Computed values

formula, case, functional, remark, nuclear quadrupole coupling constant C_Q of ¹⁷O [MHz], EFG asymmetry parameter η
amorphous InGaZnO4 of low density (4.75 g/cm³), "O atom (bonded to 2 In and 1 Ga; 2.71 Å from the defect) at an O vacancy (charge 0; the missing O was bonded to 2 In and 1 Ga; nearest metals In at 1.5 Å, Ga at 1.9 Å, Zn at 3.0 Å, In at 3.1 Å and Ga at 3.4 Å)", r2SCAN meta-GGA, such values missed their lab check; a learned potential made the glass; includes a lasting rearrangement of the glass, 3.76, 0.43
amorphous InGaZnO_x (In/Ga/Zn molar ratio 3/1/2), "O atom (bonded to 1 Ga and 3 Zn; 3.40 Å from the defect) at interstitial H (charge +1; as a hydroxyl; nearest metals Zn at 2.4 Å, In at 2.7 Å, In at 2.7 Å, In at 2.7 Å and Ga at 3.4 Å)", r2SCAN meta-GGA, such values missed their lab check; a learned potential made the glass, -0.83, 0.76